Computed values

HSE predicts that MnTi2O5 (space group C2/c) has a max. abs. magnetic moment per Mn atom (within atomic spheres) of 4.20 μ_B.
r²SCAN predicts that RbYSiO4 (space group P2_1/m) has a mean atomic volume of 16.1 A^3/atom.
r²SCAN predicts that PdGaSb (space group P42/mmc) has an unscreened intraband plasma energy of 6.08 eV, a minimum unscreened plasma energy over polarizations of 5.47 eV, a first (lowest) plasmon energy of 14.32 eV, a −Re(ε)/Im(ε) at a wavelength of 633 nm of 0.54, a solar absorptivity of the opaque material of 33 % and a daylight transmittance of a 10 nm film of 23 %.
HSE gives Y2SiI2 (space group P-3m1) a theoretical minimum direct energy gap of 0.88 eV, a theoretical band gap including spin-orbit coupling of 0.33 eV and a theoretical direct gap E_g,dir with spin-orbit coupling included of 0.88 eV.
r²SCAN gives Cu3TcCl8 (space group C2) a NN Cu–Cl separation of 2.26 Å and a NN Tc–Cl separation of 2.29 Å.
r²SCAN gives Sr2Rh4PtSn3 (space group P-4m2) an average QTAIM atomic volume of Sr of 18.4 Å^3, an average QTAIM atomic volume of Rh of 22.4 Å^3, an average QTAIM atomic volume of Pt of 23.6 Å^3 and an average QTAIM atomic volume of Sn of 21.5 Å^3.
HSE gives Ta12O29 (space group C2/m) a theoretical E_gap of 0.00 eV.
r²SCAN predicts that Ba2PdAu4Ga3 (space group P-4m2) has an unscreened intraband plasma energy of 4.41 eV, a minimum unscreened plasma energy over polarizations of 3.32 eV, a first (lowest) plasmon energy of 9.87 eV, a −Re(ε)/Im(ε) at a wavelength of 633 nm of 0.52, a solar absorptivity of the opaque material of 35 % and a daylight transmittance of a 10 nm film of 31 %.
r²SCAN predicts that La2Ru (space group Pnma) has a formation energy per atom of -0.32 eV/atom.
r²SCAN+SOC gives Cs5TlBr6 (space group C2/m) an E_g (r2SCAN+SOC) of 4.29 eV.
r²SCAN predicts that Fr2Rh3O4 (space group Fmmm) has a formation energy per atom of -1.01 eV/atom.
r²SCAN gives Ta5Ga2Sb (space group Fmmm) a Ta 5d partial density of states at the Fermi level per eV per Ta atom of 0.71, a Ga 4s partial density of states at the Fermi level per eV per Ga atom of 0.011, a Ga 4p partial density of states at the Fermi level per eV per Ga atom of 0.13, a Sb 5s partial density of states at the Fermi level per eV per Sb atom of 0.017 and a Sb 5p partial density of states at the Fermi level per eV per Sb atom of 0.076.